a vertical heterostructure of one ZrSe2 monolayer on one polar α-In2Se3-type Ga2Se3 monolayer ((1×1)/(1×1) heterostructure, polar layer lattice-matched by strain and polarized away from the ZrSe2 on its six-coordinate side) was studied in rev-vdW-DF2 with spin-orbit coupling (remark: not checked against measurements), where its energy of the highest ZrSe2 valence state with respect to the vacuum underneath the polar layer equals -4.492 eV, its conduction band discontinuity, Ec(ZrSe2) − Ec(polar layer) equals -0.343 eV and its ZrSe2 CB edge vs. vacuum below the polar layer equals -4.276 eV.